Compound & Symmetry & System & Method & ¹³C Fermi contact term a [MHz] & Axial component b of the carbon-13 hyperfine tensor (A∥ = a + 2b) [MHz] & ∫(ρ↑ − ρ↓) dV over the atom's Voronoi cell [electrons] \\
\hline
C & Fd-3m & Pd on C's site, charge +1, spin 1/2, about C3v symmetry, nucleus: C with 4 C at 1.49 to 1.56 Å and 1 Pd at 2.51 Å, 1.49 Å from the atom with the most spin, mean of 3 alike & DD-PBE0 on HSE06 geometries & -18.6 & 1.01 & 0.001 \\